TiHf in Pmm2, +2% uniaxial strain along [100]
functional: DFT (PBEsol)
electronic density of states near the Fermi level (within about 0.2 eV): 0.939 states/eV per atom
strain-induced change in total energy: 4.712 meV per atom
axial stress under uniaxial loading (tensile positive): 4.072 GPa

CdI2, sheet
functional: GLLB-SC
calculated minimum direct energy gap: 4.099 eV